Calculated properties

compound; space group; case; measured; theory; result
YCu4Al8; #139; ε_biax = -1.5% in the (001) plane; unstrained YCu4Al8 (Mn12Th type, I4/mmm): a = 8.748, c = 5.146 Å; DFT-PBEsol; "lattice parameter along the a axis 8.600 angstrom; c-axis lattice parameter 5.138 angstrom; volumetric mass density 4.886 g/cm3; mean NN distance 2.591 angstrom; shortest Y–neighbor distance in the first coordination shell 2.980 angstrom; d_max from Y to its first coordination shell 3.301 angstrom"
Cs2AlGaS4; #5; -; -; DFT (r2SCAN); "lattice parameter along the a axis 7.521 angstrom; length of lattice vector b 12.37 angstrom; c-axis lattice parameter 5.839 angstrom; volumetric mass density 3.248 g/cm3; mean NN distance 2.619 angstrom; angle between the a and c axes of the conventional cell 112.5 °"
La2FeAlO6; P4/mmm; at 12 GPa; -; DFT-PBE; "lattice parameter along the a axis 3.760 angstrom; c-axis lattice parameter 7.574 angstrom; volumetric mass density 7.082 g/cm3; mean NN distance 2.031 angstrom"
ZrTaCN; #156; -; -; DFT-PBE; "lattice parameter along the a axis 3.142 angstrom; c-axis lattice parameter 5.473 angstrom; volumetric mass density 10.58 g/cm3; mean NN distance 2.243 angstrom; shortest Zr–neighbor distance in the first coordination shell 2.288 angstrom; d_max from Zr to its first coordination shell 2.330 angstrom"
Hf2ZrN2; #166; ε_biax = -1.2% in the (10-10) plane; -; DFT-PBE; "lattice parameter along the a axis 3.248 angstrom; c-axis lattice parameter 23.12 angstrom; volumetric mass density 11.34 g/cm3; mean NN distance 2.250 angstrom; shortest Zr–neighbor distance in the first coordination shell 2.290 angstrom; d_max from Zr to its first coordination shell 2.307 angstrom"
NiAg; #166; ε_biax = +3% in the (11-20) plane; -; DFT-PBE; "lattice parameter along the a axis 2.789 angstrom; c-axis lattice parameter 13.61 angstrom; volumetric mass density 9.293 g/cm3; mean NN distance 2.683 angstrom; shortest Ag–neighbor distance in the first coordination shell 2.683 angstrom; d_max from Ag to its first coordination shell 2.794 angstrom"
Pr2Mn3Sb3O14; #12; -; -; PBE+U; "lattice parameter along the a axis 12.50 angstrom; length of lattice vector b 7.466 angstrom; c-axis lattice parameter 7.374 angstrom; angle between the a and c axes of the conventional cell 124.3 °"
SbNbO4; #65; -; SbNbO4 (stibiocolumbite, Pna21): density = 5.68 g/cm³ (calculated from unit cell, X-ray); DFT-PBEsol; "lattice parameter along the a axis 7.026 angstrom; length of lattice vector b 7.143 angstrom; c-axis lattice parameter 3.182 angstrom; volumetric mass density 5.795 g/cm3; mean NN distance 2.027 angstrom"
MnTe; #194; -; "a = 4.13, c = 6.71 Å (NiAs type (B8)); MnTe (hexagonal, P63/mmc): density = 6 g/cm³ (298 K)"; DFT-PBEsol; "lattice parameter along the a axis 3.971 angstrom; volumetric mass density 7.172 g/cm3; mean NN distance 2.766 angstrom"
Sb; #141; -; Sb (A7, R-3m): density = 6.62 g/cm³; DFT (r2SCAN); "lattice parameter along the a axis 6.090 angstrom; c-axis lattice parameter 3.140 angstrom; volumetric mass density 6.945 g/cm3; mean NN distance 3.140 angstrom; min. NN distance for Sb 3.140 angstrom"
RbScTi2O6; #121; under 2.5 GPa pressure; -; DFT (r2SCAN); "lattice parameter along the a axis 5.351 angstrom; c-axis lattice parameter 7.837 angstrom; volumetric mass density 4.768 g/cm3; mean NN distance 2.059 angstrom; shortest O–neighbor distance in the first coordination shell 1.959 angstrom; d_max from O to its first coordination shell 2.151 angstrom"
HgBr2; #137; ε_biax = -2% in the (001) plane; unstrained HgBr2 (rhombic, Cmc21): density = 6.05 g/cm³; r2SCAN+D3(BJ); "lattice parameter along the a axis 4.106 angstrom; c-axis lattice parameter 11.67 angstrom; volumetric mass density 6.082 g/cm3; mean NN distance 2.648 angstrom; shortest Hg–neighbor distance in the first coordination shell 2.648 angstrom; d_max from Hg to its first coordination shell 2.648 angstrom"